Compound & Case & Method & Remark & Result \\
\hline
splitting of surface-bound HCHO into surface-bound HCO and H on the ruthenium (0001) surface already carrying 1.9 cyclopentadienyl ligands per square nanometer & lateral cell area: 1.59 nm² & RPBE//rev-vdW-DF2 & a reactant or product has no intact minimum & activation barrier relative to the adsorbed reactant 0.08 eV \\
reaction MoHCp(CO)3* → MoH(CO)3* + (Cp)* on Mo(110) precovered with 9.1 CO per nm² & lateral cell area: 1.75 nm² & r2SCAN+rVV10//rev-vdW-DF2 & the same calculation in rev-vdW-DF2 missed its lab check on clean surfaces' barriers; only an estimate, as no saddle converged & activation barrier relative to the adsorbed reactant 5.39 eV; transition-state energy referenced to the vapour-phase reactant 0.80 eV \\
the reaction BF* → B* + F* on Ir(100) & - & optB88-vdW//rev-vdW-DF2 & the same calculation in rev-vdW-DF2 missed its lab check & activation barrier relative to the adsorbed reactant 1.96 eV \\
Rh(hfac)* to Rh(CF$_3$C(O)CC(CF$_3$)O)* + H* on rhodium(100) & hfac: hexafluoroacetylacetonate & rev-vdW-DF2 & this method missed its lab check; a bond is so stretched that an adsorbate may be little more than its pieces; the barrier may be far too high, as the path may not begin at the reactant's lowest pose & activation barrier relative to the adsorbed reactant 0.81 eV \\
the reaction AlH2(N(CH3)3)* → AlH(N(CH3)3)* + H* on Al/Ru-terminated RuAl(110) & - & RPBE//rev-vdW-DF2 & - & activation barrier relative to the adsorbed reactant 0.00 eV \\
*Al(C$_2$H$_5$)F$_2$ → *Al(C$_2$H$_5$)F + *F on NiAl(100) (Al-terminated) & - & rev-vdW-DF2 & this method missed its lab check & activation barrier relative to the adsorbed reactant 0.42 eV; transition-state energy referenced to the vapour-phase reactant -2.14 eV \\
cleavage of SiH$_4$* into SiH$_3$* + H* on a CoSi$_2$(111) slab terminated by Si and pre-covered by 1.3 diisopropylacetamidinate per nm² & 1.49 nm² cell, iPr-amd: N,N'-diisopropylacetamidinate & optB88-vdW//rev-vdW-DF2 & the same calculation in rev-vdW-DF2 missed its lab check on clean surfaces' barriers & activation barrier relative to the adsorbed reactant 0.77 eV; activation energy of the reverse reaction from the separately adsorbed products 1.37 eV; transition-state energy referenced to the vapour-phase reactant 0.43 eV \\